r2SCAN with HSE06 band edges run on α-trisilicon tetranitride, Mn at an interstitial site (remark: a lower state may be missing; less sure for a partly filled d or f shell; the host's gap may be too narrow) finished: ε(0/-3) − E_v = 5.14 eV, E_c − ε(0/-3) = 0.99 eV
RPBE//rev-vdW-DF2 run on cyclo[CH2CH2CH2CHCH]* → cyclo[CH2CH2CHCHCH]* + H* on Al/Ru-terminated RuAl(110) finished: forward activation barrier from the adsorbed reactant = 0.44 eV, E_a,app (from the gas-phase reactant) = 0.16 eV
RPBE on r2SCAN geometries run on WC (tungsten monocarbide) (P-6m2), Os substituting for C (remark: not checked against measurements) finished: defect formation energy of dissolved Os, carbon chemical potential from diamond, Os from its bulk = 8.32 eV
HSE06 hybrid DFT run on interstitial H atom near the interface of Al2SiO5 with GaN(0001), depth 3.3 Å in amorphous Al2SiO5 from interface 2 (N-polar (000-1) GaN/a-Al2SiO5), q = +1: bonded to 1 O, q = -1: bonded to 2 Al (remark: one site in one model; a metastable level; includes a wider rearrangement of the stack; not converged with the cell's size; this method missed its lab check; includes rebonding) finished: ΔQ = (Σ m_i ΔR_i²)^½ between charge states 0 and -1 = 16.9 amu^½ Å